DFT results

[r2SCAN+D3(BJ)] Al2Te2BrI [Cm] (remark: without LO-TO splitting): ω_max(Γ) = 439 cm⁻¹